PBEsol predicts that HfZrSnSiO8 (No. 47) ([010]–[100] shear strain: +4.5%) has a mean nearest-neighbour (NN) spacing of 1.961 angstrom, a minimum first-shell coordination distance d_min of Zr of 2.038 angstrom and a distance from Zr to its farthest first-shell neighbor of 2.160 angstrom. PBE predicts that zincblende GaAs (+1.6% [110] uniaxial strain, lateral dimensions fixed) has a mean nearest-neighbour (NN) spacing of 2.495 angstrom, a minimum first-shell coordination distance d_min of As of 2.495 angstrom and a distance from As to its farthest first-shell neighbor of 2.509 angstrom.